DFT results

amorphous W₃₉Si₂₃N₃₈ with one W atom replaced by Sn, averaged over sites
functional: RPBE on r²SCAN geometries
remark: not checked against measurements; a learned potential made the glass
substitution energy relative to bulk Sn and bulk W: 1.40 eV